Al6PdLa2Si4 (R-3m) by DFT (r2SCAN) -> N_5d(E_F) of La in states/(eV·La atom) 0.50, N_4f(E_F) of La in states/(eV·La atom) 0.066, N_4d(E_F) of Pd in states/(eV·Pd atom) 0.071, N_3p(E_F) of Al in states/(eV·Al atom) 0.15, N_3p(E_F) of Si in states/(eV·Si atom) 0.14
C14H28N2O6 (P-1) by r²SCAN+rVV10 -> E_f -0.38 eV atom⁻¹
EuLiRb2I6 (Fm-3m) by r²SCAN+rVV10 -> mean atomic volume 42.1 Å^3/atom
Cr3V3Si2 (Pmm2) by DFT (r2SCAN) -> highest spin moment in any atom-centred sphere 0.97 μB, E(best non-AM order) − E(best AM order) -6.4 meV per magnetic atom
Fe2CrCl8 (Cm) by r²SCAN+U+rVV10 -> average volume of iron atoms by Bader partitioning 12.0 Å³, average volume of chromium atoms by Bader partitioning 9.2 Å³, average volume of chlorine atoms by Bader partitioning 30.0 Å³
CuZrSc (Fmmm) by DFT (r2SCAN) -> elastic constant C11 152 GPa, elastic constant C12 61.9 GPa, elastic constant C13 64.6 GPa, elastic constant C22 155 GPa, elastic constant C23 61.7 GPa, elastic constant C33 156 GPa
LaAu2GaAl (P4/nmm) by DFT (r2SCAN) -> principal EFG component V_zz at the La site 5.21 ×10²¹ V/m², quadrupole asymmetry parameter for lanthanum 0.00, magnitude of e²qQ/h at the La site 25.9 MHz, highest nuclear quadrupole resonance frequency of lanthanum 5.56 MHz, principal EFG component V_zz at the Ga site 0.50 ×10²¹ V/m², quadrupole asymmetry parameter for gallium 0.00
LaTeCl (P4/nmm) by r²SCAN+rVV10 -> DOS effective mass m_d* of the conduction band 0.47 m0, effective DOS N_c (T = 300 K) 8e+18 cm⁻³, energy separation to the next conduction band 0.96 eV, hole mass 0.97 m0, density-of-states mass m_d* for holes 1.2 m0, N_V (300 K) 3.2e+19 cm⁻³